[harmonic transition-state theory on r²SCAN+rVV10//rev-vdW-DF2] reaction Ru(cymene)(chd)* → Ru(cyclo[CH2CHCHCHCHCH])(cymene)* + H* on Ru(10-15) precovered with 0.6 cymene per nm², 1.69 nm² cell, chd: 1,3-cyclohexadiene, cymene: p-cymene (remark: the same calculation in rev-vdW-DF2 missed its lab check on clean surfaces' barriers; the barrier may be far too high, as the path may not begin at the reactant's lowest pose; the layer rearranges into a higher form than its reference, and a lower one may exist; the search may have missed a lower arrangement of the layer; may be too fast, as any rise to the separated fragments isn't counted): log10 of the reaction probability per collision from the gas (300 °C, if the layer doesn't block it) = 0.0
[r²SCAN] gallium-doped ZrO₂ in the polar Pca2_1 phase, Ga on 6.25% of cation sites with compensating V_O on 1.56% of O sites, Zr₃₀Ga₂O₆₃ SQS supercell, one configuration, matched to the polar phase's (111) plane at +1% biaxial strain, own lowest-energy orientation (remark: not checked against measurements): energy relative to the polar Pca21 film = 0.0 meV per formula unit
[harmonic transition-state theory on optB88-vdW//rev-vdW-DF2] reaction MoH2Cp2* + O* → MoH2(cyclo[CCHCHCHCH])(Cp)* + OH* on Mo(111) (remark: the same calculation in rev-vdW-DF2 missed its lab check on barriers; an adsorbate's ring lies on the surface, and has nearly left its metal; further bonds break past the saddle): log10 of the forward rate constant in s⁻¹ (200 °C, per site at unit coverages) = 0.3, log10 of the forward rate constant in s⁻¹ (300 °C, per site at unit coverages) = 2.5, log10 of the forward rate constant in s⁻¹ (400 °C, per site at unit coverages) = 4.1, log10 of the backward rate constant in s⁻¹ (300 °C, per site at unit coverages) = 4.4
[B3LYP-D4/C-PCM] first transition state in the aqueous cleavage of the Si-N bond of SiCl(OH)2-NHSiH3 (a cluster model of nitride with leftover Cl) by HF2⁻ with NH4⁺, 3 further explicit waters, etchant at 1 mol/L, its parts already together, associative path; at this point: Si-F forms and H transfer: Si-N distance (bond to the leaving group) = 1.702 Å, magnitude of the imaginary frequency = 161 cm-1, Si-F distance (forming bond) = 2.394 Å, angle between the forming bond and the bond to the leaving group = 77 degrees
[HSE06] 4H-SiC, As–Mg complex (As_{Si}–Mg_{Si}), 4H structure, defect charge +1, electron spin 1, one hexagonal and one quasicubic Si lattice site, nearly Cs-symmetric (remark: such values missed their lab check; not corrected for spin contamination): zero-field splitting D (spin-spin part only) = 1663 MHz, size of the zero-field splitting E (spin-spin part only) = 235 MHz
[r²SCAN on HSE06 geometries] HfZrO4 in Pc, Y on Zr's site next to Y on Zr's site, polar orthorhombic phase, Hf and Zr in alternate (001) planes, charge -1, spin 1/2, about C1 symmetry, nucleus: O with 2 Hf at 2.05 to 2.25 Å and 1 Zr at 2.18 Å, 2.38 Å from the atom with the most spin (remark: this charge is never the stable one; in a test radical the isotropic part was over 25% off the all-electron value): isotropic ¹⁷O hyperfine coupling a = -43.9 MHz, axial ¹⁷O hyperfine coupling b (A∥ = a + 2b) = -40.9 MHz
[HSE06 ΔSCF on r²SCAN geometries] alpha-Al₂O₃ in R-3c, Ca–F complex (Ca_{Al}–F_{O}), charge 0, atom: O with 3 Al at 1.78 to 1.92 Å and 1 Ca at 2.06 Å, 2.1 Å from the defect (remark: such values missed their lab check): core-level O 1s binding-energy shift (relative to the perfect crystal) = -0.70 eV
[HSE06 on r²SCAN geometries] GaAs in F-43m, bismuth replacing arsenic at the gallium core of the Lomer edge dislocation, Burgers vector 1/2⟨110⟩, line along ⟨110⟩, glide plane (001), core structure: 5/7 ring, one defect per 16.0 Å of line (remark: the same calculation in r2SCAN missed its lab check in Si; the crystal between the cell's cores is strongly sheared): binding energy to the dislocation (positive if they attract, Fermi level 0.28 eV above the valence band) = 1.07 eV, binding energy to the dislocation (positive if they attract, Fermi level 0.69 eV above the valence band) = 1.07 eV
[HISS] interstitial O near the interface of Al2O3 on As-terminated In0.5Ga0.5As(001), 0.4 Å into the In0.5Ga0.5As from interface 1, the upper As-terminated (001) face of In0.5Ga0.5As against Al2O3, bonded to 3 Al at charge 0, bonded to 3 Al at charge -2 (remark: one site in one model; the glass itself may hold the carrier; the defect moves or rebonds away from this site; its depth differs with its charge; the same calculation in HSE06 missed its lab check): transition level above valence band of In0.5Ga0.5As (-1/-2) = 0.76 eV
[a mean-field microkinetic model on r²SCAN+rVV10//rev-vdW-DF2 (worse than guessing on published processes)] thermal atomic layer deposition of Cu on Cu(111) with Cu(P(CH₃)₃)(acac) as precursor and CH₃CH₂OH as co-reactant, doses: 10 Pa for 2 s then 100 Pa for 10 s, with 5 s purges, acac: acetylacetonate (remark: this model missed its lab check; the model has no sink for the precursor's carbon, so any that stays limits growth; unlimited, CVD-like growth from an endless supply of gas, with solid C favoured; not yet steady): net Cu growth per cycle (200 °C) = 25000 atoms/nm²
[rev-vdW-DF2] decomposition of *RhCl(CO)₂ to *RhCl(CO) and *CO on CH₃-modified Rh(211) (CH₃ coverage 7.5 nm⁻²), cell cross-section 1.07 nm^2 (remark: the layer rearranges into a higher form than its reference, and a lower one may exist): Rh-C distance in the transition state (breaking bond) = 2.52 Å, magnitude of the transition state's imaginary frequency (rigid slab) = 246 cm-1, net Bader charge on the adsorbate in the transition state = -0.83 e, zero-point correction to the forward barrier = -0.05 eV
[harmonic transition-state theory on rev-vdW-DF2] elementary step TaCl₅(ads) + Al(ads) → TaCl₄(ads) + AlCl(ads) on Al-terminated Al₃Ta(110) at a precoverage of 17.2 Al nm⁻², cell cross-section 1.4 nm^2 (remark: this method missed its lab check on clean surfaces' barriers; an adsorbed state may be short-lived; may be too fast, as any rise to the separated fragments isn't counted): log10 of the forward rate constant in s⁻¹ (200 °C, per site at unit coverages) = 11.9, log10 of the forward rate constant in s⁻¹ (300 °C, per site at unit coverages) = 12.2, log10 of the forward rate constant in s⁻¹ (400 °C, per site at unit coverages) = 12.4
[ωB97M-V//r²SCAN+rVV10] (01-12)-oriented InF₃ surface, ligand transfer F* + SiHCl(CH3)2 → Cl* + SiHF(CH3)2, which hands Cl to a top In atom (originally bonded to 6 F), 1.17 nm^2 surface supercell (remark: r2SCAN+rVV10 missed its lab check on barriers; a more strongly bound state lies off this path): overall barrier (largest rise from any state to a later one, desorption included) = 0.49 eV
[transition-state theory with Eckart tunneling on CCSD(T)//ωB97X-D3(BJ)] the gas-phase oxidative addition Pt(CH3)2(CO)2 + CH3OH → PtH(CH3O)(CH3)2(CO)2 (remark: the same calculation in ωB97M-V missed its lab check on rates; may be far slower at low pressure; its basis overbinds saddles with such heavy atoms, so the barrier is probably too low): log10 of the rate constant in cm³ molecule⁻¹ s⁻¹ (100 °C, high-pressure limit) = -52.1, log10 of the rate constant in cm³ molecule⁻¹ s⁻¹ (200 °C, high-pressure limit) = -44.3, log10 of the rate constant in cm³ molecule⁻¹ s⁻¹ (300 °C, high-pressure limit) = -39.1, log10 of the rate constant in cm³ molecule⁻¹ s⁻¹ (400 °C, high-pressure limit) = -35.4
[r²SCAN+rVV10] hydrogen-terminated germanium (110) with one Ge-H bond per top-layer atom, etch step (*Ge)(*GeH)2GeH + HCl(g) → (*GeH)2GeHCl + *GeH (HCl breaking the Ge-Ge back bond), supercell cross-section 1.36 nm² (remark: this method missed its lab check on barriers): activation barrier (from the adsorbed state) = 1.99 eV, transition-state energy (relative to the separated reactants) = 1.85 eV, reverse barrier = 1.91 eV, overall barrier (largest rise from any state to a later one) = 1.99 eV
[r²SCAN] alpha-quartz SiO2 in P3221, B on Si's site next to Mg on Si's site, in its lowest form at each charge (remark: not checked against measurements): relaxation volume (charge -2, Fermi level at the valence band top) = 5.1 Å³, relaxation volume (charge -2, Fermi level at the conduction band bottom) = -24.7 Å³